Computed values

Within DD-PBE0 on HSE06 geometries, Ba on Hf's site next to Sn on Hf's site in monoclinic HfO2 in P21/c (charge -1, spin 1/2, about C1 symmetry, nucleus: Hf with 7 O at 2.02 to 2.32 Å, 2.11 Å from the atom with the most spin) (remark: the isotropic part lacks core polarization) is found to have an isotropic hyperfine coupling constant of ¹⁷⁷Hf of -8.96 MHz and a ¹⁷⁷Hf anisotropic hyperfine parameter b (A∥ = a + 2b) of 0.91 MHz.
the reaction Ru(C2H5)(Cp)* → Ru(Cp)* + C2H5* on Ru(10-11) was studied in optB88-vdW//rev-vdW-DF2 (remark: the same calculation in rev-vdW-DF2 missed its lab check; an adsorbate's ring lies on the surface, and has nearly left its metal; the barrier may be too low, as DFT didn't follow the whole path; the barrier may be far too high, as the path may not begin at the reactant's lowest pose), where its forward activation barrier from the adsorbed reactant equals 0.58 eV.
The band of the bend of OH bonded to two Al and Hf (the lower in wavenumber of 2 such; one mode per cell) at the reacting site after the step O-H* + O-Hf(OH)3* → (O)2Hf(OH)2* + H2O (earlier: HfCl4 binds at O-H and loses Cl as HCl, then H2O replaces the grafted group's Cl with OH, releasing HCl (three times)) on hydroxylated α-Al$_2$O$_3$(0001) (15.3 bridging OH/nm²) (1.4 nm² supercell) was studied in r²SCAN+rVV10 (remark: the product may have lower forms), where its contribution of the assigned motion to the band equals 66 %.
Within CCSD(T)//ωB97X-D3(BJ), the gas-phase dissociative ionization e⁻ + InMe(NHtBu) → In(NHtBu) + CH3⁺ + 2 e⁻ (remark: not checked against measurements) is found to have a thermochemical onset at 0 K of 10.55 eV.